Computed values

| formula | space group | functional | result |
|---|---|---|---|
| Nb$_{3}$SeI$_{4}$Br$_{3}$ | P3m1 | r2SCAN+rVV10 | V$_{zz}$(Br) -12.5 ×10²¹ V/m²; asymmetry parameter η of the Br EFG tensor 0.47; magnitude of the Br quadrupole coupling constant 93.6 MHz; frequency of the uppermost Br NQR line 48.5 MHz |
| WFe$_{4}$Pt | F$\bar{4}$3m | r2SCAN | V$_{zz}$(W) 0.00 ×10²¹ V/m²; V$_{zz}$(Fe) -6.92 ×10²¹ V/m²; asymmetry parameter η of the Fe EFG tensor 0.00; V$_{zz}$(Pt) 0.00 ×10²¹ V/m² |